Computed values

Within r2SCAN + spin-orbit coupling, tetragonal SrHBr (strontium hydride bromide) in P4/nmm is found to have a valence spin splitting of 0.00 meV, a valence spin splitting coefficient α of 0.00 eV Å, a conduction spin splitting of 0.00 meV and a conduction spin splitting coefficient α of 0.00 eV Å.

Within r2SCAN + spin-orbit coupling, Ba2LuAg5S6 in C2/m is found to have a valence spin splitting of 0.00 meV, a valence spin splitting coefficient α of 0.00 eV Å, a conduction spin splitting of 0.00 meV and a conduction spin splitting coefficient α of 0.00 eV Å.

hexagonal Cs₂Pd₃S₄ in P6₃/mmc was studied in r2SCAN + spin-orbit coupling, where its valence spin splitting equals 0.00 meV, its valence spin splitting coefficient α equals 0.00 eV Å, its conduction spin splitting equals 0.00 meV and its conduction spin splitting coefficient α equals 0.00 eV Å.

Within r2SCAN + spin-orbit coupling, (NH4)3Zr2(SO4)F9·2H2O in C2/m is found to have a valence spin splitting of 0.00 meV, a valence spin splitting coefficient α of 0.00 eV Å, a conduction spin splitting of 0.00 meV and a conduction spin splitting coefficient α of 0.00 eV Å.

α-BeCl2 in Ibam was studied in r2SCAN + spin-orbit coupling, where its valence spin splitting equals 0.00 meV, its valence spin splitting coefficient α equals 0.00 eV Å, its conduction spin splitting equals 0.00 meV and its conduction spin splitting coefficient α equals 0.00 eV Å.

BaHgBe2F8 in C2/m was studied in r2SCAN + spin-orbit coupling, where its valence spin splitting equals 0.00 meV, its valence spin splitting coefficient α equals 0.00 eV Å, its conduction spin splitting equals 0.00 meV and its conduction spin splitting coefficient α equals 0.00 eV Å.

Within r2SCAN + spin-orbit coupling, trigonal Li₂ThAs₂ in P3̄m1 is found to have a valence spin splitting of 0.00 meV, a valence spin splitting coefficient α of 0.00 eV Å, a conduction spin splitting of 0.00 meV and a conduction spin splitting coefficient α of 0.00 eV Å.

Within r2SCAN + spin-orbit coupling, trigonal Ba₃Sc₂UO₉ in P3̄m1 is found to have a valence spin splitting of 0.00 meV, a valence spin splitting coefficient α of 0.00 eV Å, a conduction spin splitting of 0.00 meV and a conduction spin splitting coefficient α of 0.00 eV Å.

Within r2SCAN + spin-orbit coupling, orthorhombic Fr₂MgSe₂ in Ibam is found to have a valence spin splitting of 0.00 meV, a valence spin splitting coefficient α of 0.00 eV Å, a conduction spin splitting of 0.00 meV and a conduction spin splitting coefficient α of 0.00 eV Å.

(H3O)2KAlF6 in Pa-3 was studied in r2SCAN + spin-orbit coupling, where its valence spin splitting equals 0.00 meV, its valence spin splitting coefficient α equals 0.00 eV Å, its conduction spin splitting equals 0.00 meV and its conduction spin splitting coefficient α equals 0.00 eV Å.

Within r2SCAN + spin-orbit coupling, triclinic C₁₅H₁₇N₅S₂ in P1̄ is found to have a valence spin splitting of 0.00 meV, a valence spin splitting coefficient α of 0.00 eV Å, a conduction spin splitting of 0.00 meV and a conduction spin splitting coefficient α of 0.00 eV Å.

triclinic C₇H₁₄N₄O₃ in P1̄ was studied in r2SCAN + spin-orbit coupling, where its valence spin splitting equals 0.00 meV, its valence spin splitting coefficient α equals 0.00 eV Å, its conduction spin splitting equals 0.00 meV and its conduction spin splitting coefficient α equals 0.00 eV Å.

orthorhombic KBaI₂Br in Cmcm was studied in r2SCAN + spin-orbit coupling, where its valence spin splitting equals 0.00 meV, its valence spin splitting coefficient α equals 0.00 eV Å, its conduction spin splitting equals 0.00 meV and its conduction spin splitting coefficient α equals 0.00 eV Å.

Within r2SCAN + spin-orbit coupling, monoclinic CsInS₂ in C2/c is found to have a valence spin splitting of 0.00 meV, a valence spin splitting coefficient α of 0.00 eV Å, a conduction spin splitting of 0.00 meV and a conduction spin splitting coefficient α of 0.00 eV Å.

triclinic C₁₅H₁₆N₂S in P1̄ was studied in r2SCAN + spin-orbit coupling, where its valence spin splitting equals 0.00 meV, its valence spin splitting coefficient α equals 0.00 eV Å, its conduction spin splitting equals 0.00 meV and its conduction spin splitting coefficient α equals 0.00 eV Å.

triclinic CH₈N₄O₄S in P1̄ was studied in r2SCAN + spin-orbit coupling, where its valence spin splitting equals 0.00 meV, its valence spin splitting coefficient α equals 0.00 eV Å, its conduction spin splitting equals 0.00 meV and its conduction spin splitting coefficient α equals 0.00 eV Å.

tetragonal Rb₄SiSe₄ in P4₂/nmc was studied in r2SCAN + spin-orbit coupling, where its valence spin splitting equals 0.00 meV, its valence spin splitting coefficient α equals 0.00 eV Å, its conduction spin splitting equals 0.00 meV and its conduction spin splitting coefficient α equals 0.00 eV Å.

rhombohedral KAcTeSe in R3m was studied in r2SCAN + spin-orbit coupling, where its valence spin splitting equals 0.00 meV, its conduction spin splitting equals 1 meV and its conduction spin splitting coefficient α equals 0.05 eV Å.

Within r2SCAN + spin-orbit coupling, monoclinic C₁₃H₁₁N₃O₃ in Pc is found to have a valence spin splitting of 0.00 meV and a conduction spin splitting of 0.00 meV.

trigonal RaBAsO₅ in P3₁21 was studied in r2SCAN + spin-orbit coupling, where its valence spin splitting equals 0.00 meV and its conduction spin splitting equals 0.00 meV.

Within r2SCAN + spin-orbit coupling, rhombohedral Be₂(BO₃)Br in R3̄c is found to have a valence spin splitting of 0.00 meV, a valence spin splitting coefficient α of 0.00 eV Å, a conduction spin splitting of 0.00 meV and a conduction spin splitting coefficient α of 0.00 eV Å.

trigonal KAgTiBr₆ in P3̄1c was studied in r2SCAN + spin-orbit coupling, where its valence spin splitting equals 0.00 meV, its valence spin splitting coefficient α equals 0.00 eV Å, its conduction spin splitting equals 0.00 meV and its conduction spin splitting coefficient α equals 0.00 eV Å.

Within r2SCAN + spin-orbit coupling, tetragonal K₂NaOI in P4/mmm is found to have a valence spin splitting of 0.00 meV, a valence spin splitting coefficient α of 0.00 eV Å, a conduction spin splitting of 0.00 meV and a conduction spin splitting coefficient α of 0.00 eV Å.

orthorhombic Ag₂SiTe₂Se in Cmc2₁ was studied in r2SCAN + spin-orbit coupling, where its valence spin splitting equals 52 meV, its valence spin splitting coefficient α equals 0.24 eV Å, its conduction spin splitting equals 11 meV and its conduction spin splitting coefficient α equals 0.56 eV Å.

Na2UF8 in I4/mmm was studied in r2SCAN + spin-orbit coupling, where its valence spin splitting equals 0.00 meV, its valence spin splitting coefficient α equals 0.00 eV Å, its conduction spin splitting equals 0.00 meV and its conduction spin splitting coefficient α equals 0.00 eV Å.

Within r2SCAN + spin-orbit coupling, rhombohedral ordered SrI₀.₅Br₁.₅ in R3̄m is found to have a valence spin splitting of 0.00 meV, a valence spin splitting coefficient α of 0.00 eV Å, a conduction spin splitting of 0.00 meV and a conduction spin splitting coefficient α of 0.00 eV Å.

ZnH2C4O4 in C2/c was studied in r2SCAN + spin-orbit coupling, where its valence spin splitting equals 0.00 meV, its valence spin splitting coefficient α equals 0.00 eV Å, its conduction spin splitting equals 0.00 meV and its conduction spin splitting coefficient α equals 0.00 eV Å.

Within r2SCAN + spin-orbit coupling, triclinic Na₂B₂O₄(OH)₄·6H₂O in P1̄ is found to have a valence spin splitting of 0.00 meV, a valence spin splitting coefficient α of 0.00 eV Å, a conduction spin splitting of 0.00 meV and a conduction spin splitting coefficient α of 0.00 eV Å.

Pb2CrO5 in C2/m was studied in r2SCAN + spin-orbit coupling, where its valence spin splitting equals 0.00 meV, its valence spin splitting coefficient α equals 0.00 eV Å, its conduction spin splitting equals 0.00 meV and its conduction spin splitting coefficient α equals 0.00 eV Å.

monoclinic Cs₄CuAgP₂ in C2/m was studied in r2SCAN + spin-orbit coupling, where its valence spin splitting equals 0.00 meV, its valence spin splitting coefficient α equals 0.00 eV Å, its conduction spin splitting equals 0.00 meV and its conduction spin splitting coefficient α equals 0.00 eV Å.

orthorhombic LiAcCd₂O₄ in Cmcm was studied in r2SCAN + spin-orbit coupling, where its valence spin splitting equals 0.00 meV, its valence spin splitting coefficient α equals 0.00 eV Å, its conduction spin splitting equals 0.00 meV and its conduction spin splitting coefficient α equals 0.00 eV Å.

rhombohedral RbIn(CO₃)₂ in R3̄ was studied in r2SCAN + spin-orbit coupling, where its valence spin splitting equals 0.00 meV, its valence spin splitting coefficient α equals 0.00 eV Å, its conduction spin splitting equals 0.00 meV and its conduction spin splitting coefficient α equals 0.00 eV Å.